Relaxed structures from a DFT study of a free-standing (11-20) film of 10 cation layers cut from α (corundum, R-3c) Ga2O3; indexed on a 5.0 × 5.0 × 13.4 Å cell, bare

They can include metastable forms, forms that only their symmetry keeps from distorting, and reference structures, such as a clean host or a free molecule. Many lattices were held, and may come from another functional. Learned potentials proposed many of the starting structures, and made any amorphous part.

A film (40 Ga and 60 O atoms), relaxed in r2SCAN+rVV10:
100
Lattice="5.3259 0 0 0.6492 7.2698 0 0 0 38.3" pbc="T T F"
O 4.72 3.472 7.018
O 3.116 6.32 7.013
O 5.386 0.751 7.113
Ga 3.606 0.469 7.661
Ga 0.723 2.536 7.868
Ga 3.715 4.685 7.859
Ga 1.472 6.455 7.971
O 1.705 4.42 8.334
O 2.466 1.69 8.483
O 5.02 6.343 8.736
O 5.433 1.947 9.553
O 2.358 6.591 9.707
O 3.843 4.328 9.759
Ga 1.942 4.675 10.296
Ga 1.592 1.1 10.37
Ga 4.023 2.607 10.52
Ga 4.336 6.182 10.487
O 3.518 0.735 11.135
O 2.127 2.91 11.125
O 0.53 5.404 11.387
O 3.2 5.461 11.963
O 0.867 0.717 12.151
O 4.791 2.916 12.225
Ga 4.317 1.031 12.916
Ga 1.37 2.566 12.91
Ga 4.655 4.683 12.949
Ga 1.716 6.209 12.891
O 1.233 4.333 13.667
O 5.138 6.54 13.669
O 2.842 1.8 13.886
O 0.182 1.798 14.441
O 2.468 6.542 14.647
O 3.887 4.338 14.673
Ga 1.652 1.034 15.409
Ga 4.039 2.567 15.415
Ga 1.985 4.675 15.406
Ga 4.363 6.209 15.416
O 3.554 0.704 16.166
O 2.141 2.907 16.163
O 0.513 5.442 16.389
O 3.173 5.443 16.925
O 0.893 0.702 17.149
O 4.803 2.907 17.151
Ga 4.32 1.039 17.906
Ga 1.376 2.571 17.9
Ga 4.645 4.673 17.905
Ga 1.7 6.205 17.904
O 1.219 4.337 18.658
O 5.126 6.542 18.658
O 2.847 1.805 18.883
O 0.184 1.805 19.417
O 3.881 4.338 19.642
O 2.463 6.542 19.641
Ga 1.657 1.039 20.394
Ga 4.038 2.571 20.399
Ga 1.981 4.673 20.395
Ga 4.362 6.206 20.396
O 2.139 2.908 21.149
O 3.555 0.703 21.15
O 0.51 5.444 21.374
O 3.175 5.443 21.911
O 0.89 0.706 22.134
O 4.803 2.908 22.136
Ga 4.314 1.036 22.89
Ga 1.374 2.569 22.885
Ga 4.647 4.677 22.894
Ga 1.699 6.211 22.883
O 1.223 4.341 23.627
O 5.129 6.544 23.652
O 2.843 1.8 23.859
O 0.177 1.802 24.413
O 3.894 4.336 24.633
O 2.474 6.542 24.631
Ga 1.651 1.034 25.383
Ga 4.031 2.569 25.39
Ga 1.989 4.687 25.351
Ga 4.377 6.212 25.409
O 3.527 0.721 26.149
O 2.126 2.919 26.075
O 0.534 5.465 26.337
O 3.19 5.408 26.913
O 0.852 0.739 27.165
O 4.787 2.914 27.175
Ga 1.356 2.611 27.779
Ga 1.669 6.187 27.813
Ga 4.251 1.104 27.93
Ga 4.602 4.679 28.005
O 1.176 4.332 28.541
O 5.017 6.596 28.593
O 2.766 1.952 28.746
O 2.354 6.348 29.564
O 5.124 1.695 29.816
O 4.365 4.425 29.967
Ga 4.131 6.461 30.329
Ga 3.381 2.541 30.432
Ga 1.047 4.69 30.441
Ga 0.939 0.474 30.639
O 2.719 0.756 31.187
O 2.053 3.477 31.282
O 5.774 6.326 31.287

A film (40 Ga and 60 O atoms), relaxed in r2SCAN+rVV10:
100
Lattice="5.3259 0 0 0.6492 7.2698 0 0 0 39.4" pbc="T T F"
O 4.087 0.661 7.02
Ga 0.43 1.131 7.217
O 1.183 2.698 7.452
O 2.194 7.107 7.991
Ga 3.243 0.488 8.626
Ga 1.384 2.842 9.252
Ga 1.344 6.235 9.38
O 4.921 6.635 9.651
O 2.902 1.893 9.793
O 1.284 4.5 9.887
O 0.316 1.849 10.443
O 2.448 6.667 10.796
O 3.814 4.335 10.875
Ga 4.152 2.567 11.376
Ga 4.347 6.114 11.429
Ga 1.682 1.093 11.604
Ga 2.064 4.627 11.662
O 3.602 0.711 12.162
O 2.122 2.857 12.319
O 0.511 5.454 12.482
O 3.147 5.497 13.089
O 4.79 2.898 13.227
O 0.871 0.709 13.28
Ga 4.277 1.056 13.953
Ga 4.621 4.671 13.992
Ga 1.653 6.231 14.046
Ga 1.331 2.57 14.056
O 1.185 4.35 14.773
O 5.097 6.566 14.754
O 2.834 1.804 14.987
O 0.169 1.811 15.533
O 3.858 4.343 15.74
O 2.436 6.551 15.769
Ga 1.638 1.044 16.52
Ga 4.021 2.574 16.497
Ga 1.963 4.68 16.512
Ga 4.342 6.216 16.495
O 3.535 0.709 17.262
O 2.119 2.912 17.261
O 5.808 5.447 17.483
O 3.147 5.445 18.018
O 4.779 2.914 18.24
O 0.869 0.711 18.25
Ga 4.295 1.047 19
Ga 1.349 2.581 19
Ga 4.618 4.68 18.996
Ga 1.673 6.213 18.998
O 1.192 4.347 19.753
O 5.1 6.55 19.752
O 2.822 1.815 19.978
O 5.484 1.815 20.512
O 3.855 4.346 20.735
O 2.437 6.55 20.735
Ga 1.632 1.048 21.489
Ga 4.012 2.581 21.493
Ga 1.956 4.682 21.49
Ga 4.336 6.215 21.488
O 3.529 0.711 22.244
O 2.113 2.916 22.244
O 5.809 5.452 22.468
O 3.148 5.451 23.004
O 0.864 0.713 23.227
O 4.776 2.915 23.23
Ga 4.288 1.043 23.983
Ga 1.348 2.577 23.98
Ga 4.621 4.684 23.985
Ga 1.672 6.219 23.977
O 1.197 4.348 24.72
O 5.103 6.551 24.745
O 2.818 1.806 24.952
O 5.478 1.808 25.507
O 3.869 4.342 25.724
O 2.449 6.548 25.724
Ga 1.966 4.692 26.443
Ga 1.627 1.038 26.476
Ga 4.005 2.574 26.482
Ga 4.354 6.218 26.501
O 3.504 0.725 27.242
O 2.103 2.924 27.167
O 0.511 5.469 27.43
O 3.168 5.412 28.005
O 0.83 0.743 28.258
O 4.764 2.917 28.267
Ga 1.335 2.614 28.871
Ga 1.65 6.19 28.908
Ga 4.229 1.107 29.023
Ga 4.582 4.682 29.094
O 1.156 4.335 29.633
O 4.996 6.598 29.685
O 2.745 1.954 29.839
O 2.334 6.351 30.658
O 5.104 1.695 30.912
O 4.344 4.426 31.057
Ga 4.111 6.46 31.421
Ga 3.361 2.539 31.526
Ga 1.024 4.688 31.534
Ga 0.918 0.474 31.736
O 2.699 0.756 32.281
O 2.032 3.476 32.374
O 5.754 6.324 32.38
